Q: What does r2SCAN+rVV10 give for KNpTeSe (R3m)?
A: The magnetic moment is 1.00 μ_B/atom.

Q: What does r2SCAN give for Mn$_3$Rh$_2$Se$_8$ (C2/m)?
A: The magnetic moment is 0.00 μ_B/atom.

Q: What does r2SCAN give for CoRh$_5$Al$_4$ (P4/mmm)?
A: The magnetic moment is 0.30 μ_B/atom.

Task: estimate the r2SCAN+U result for K$_3$Co$_2$O$_4$ (C2/c).
Answer: magnetic moment 0.33 μ_B/atom

Task: estimate the r2SCAN+U result for RbFeCr$_2$O$_8$ (Pnma).
Answer: magnetic moment 0.00 μ_B/atom

Q: What does r2SCAN give for CrPd15Zn4 (P4/mmm)?
A: The magnetic moment is 0.00 μ_B/atom.

Q: What does r2SCAN+U give for CoP$_3$O$_9$ (P2$_1$2$_1$2$_1$)?
A: The magnetic moment is 0.00 μ_B/atom.

Task: estimate the r2SCAN+U result for PbInNpBr6 (P-31c).
Answer: magnetic moment 0.44 μ_B/atom